Simulation summary

TaPd in P4/nmm (under biaxial strain of -1.5% in the (001) plane) was studied in PBEsol+SOC, where its N(E) within ~0.2 eV of E_F equals 0.575 states/eV per atom.

Within optB88-vdW, HgSnN₂ in I4̄2d (remark: without LO-TO splitting) is found to have a top zone-centre optical mode of 599 cm-1.

Within r2SCANh+SOC, cubic CdO₂ in Pa3̄ (under biaxial strain of -1.2% in the (110) plane) is found to have a calculated direct band gap of 2.885 eV, an E_strain of 1.916 meV atom⁻¹ and a mean biaxial stress (tension positive) of -2.054 GPa.

Within PBEsol, SrCaMg₄Si₂Sn₂ in Amm2 is found to have a mean atomic volume of 24 A^3/atom.